Simulation summary

Q: What does DFT-HSE06 give for Cr_Ti in HfZr2TiN4 (space group P-6m2, No. 187) (substituted fraction x = 1/4) (remark: doubtful: the cells may be in different spin or electronic states, so their differences needn't come from the stated change)?
A: The electronic density of states near the Fermi level (within about 0.4 eV) is 0.136 states/eV per atom.

Task: estimate the DFT-r2SCAN result for the (010) surface of Sc3FeC4 (space group Immm) (6.5 Å film).
Answer: theoretical VBM–CBM gap 0.00 eV
In experiments on bulk Sc3FeC4 (Immm), the band gap is 0 eV (a metal, no gap).

Task: estimate the AM05 result for a neutral H interstitial in RbTlS (space group R3m) (36-atom cell) (remark: doubtful: the moment doesn't fit the electron count, so bands are partly filled on this k-mesh).
Answer: net spin magnetisation per cell 0.788 Bohr magnetons and largest single-site spin moment (m_max) 0.289 Bohr magnetons

Task: estimate the DFT-HSE06 result for a neutral Pt vacancy in NbPtCu (space group P-6m2) (36-atom cell).
Answer: electronic density of states near the Fermi level (within about 0.4 eV) 0.419 states/eV per atom